Simulation summary

| crystal | space group | system | method | remark | result |
|---|---|---|---|---|---|
| trigonal WMoSe<sub>2</sub>Te<sub>2</sub> | P3m1, no. 156 | neutral antisite Se on the W sublattice, 24-atom cell, chemical potentials of the pure elements | DFT-LDA | doubtful: it includes the strain energy of another functional's geometry | defect formation energy 2.71 eV |
| rhombohedral graphite (C) | - | neutral monovacancy, 32-atom supercell | DFT (r2SCAN) | - | total spin moment per cell 2 μ_B; largest on-site spin moment 0.218 μ_B |
| Nb<sub>2</sub>CIn MAX phase | - | W incorporated on the Nb sublattice, 1 out of 16 | r2SCAN+SOC | - | density of electronic states g(E) within roughly 0.4 eV on either side of the Fermi level 0.430 states/eV per atom |
| tetragonal MnFe<sub>2</sub>Co | P4mm, no. 99 | - | PET-OMat-S (machine-learned potential) | - | bulk modulus B<sub>0</sub> 132 GPa |